First-principles data

hydroxylated (101) face of α-cristobalite SiO2 with 4.9 OH nm⁻² present as single silanols, band of the symmetric Si-C stretch of CH3 bonded to Si (mixed with the symmetric Si-O stretch of O bonded to two Si; one mode per cell) at the reacting site before the step O-SiMe3* + MgCp2 → O-Mg(C5H5)* + Si(C5H5)Me3 (earlier: SiMe3(NMe2) binds at O-H and loses NMe2 as HNMe2), cell area 1.6 nm²
functional: DFT-PBEsol
remark: such values missed their lab check in r2SCAN+rVV10; less sure, as it couples to atoms that were held
ω_harm: 586 1/cm

4H-SiC(0001), with one OH on each top Si atom, band of the bend of OH bonded to Si (the lower in wavenumber of 2 such; 10 modes per cell) at the reacting site before the step O-H* + HfCl4 → O-HfCl3* + HCl, 1.0 nm² cell
functional: r2SCAN+rVV10
remark: an idealized termination
intensity-weighted average harmonic wavenumber: 998 1/cm
ν̃_harm with H replaced by ²H: 754 1/cm

β-Si3N4(0001) with 6.0 NH2 and 6.0 NH per nm², band of the rock of NH2 bonded to Si (4 modes per cell) at the reacting site after the step Mo(CO)6 → Mo(CO)5* + CO, 1.5 nm² cell
functional: rev-vdW-DF2
remark: such values missed their lab check in r2SCAN+rVV10; the product may have lower forms
intensity-weighted average harmonic wavenumber: 853 1/cm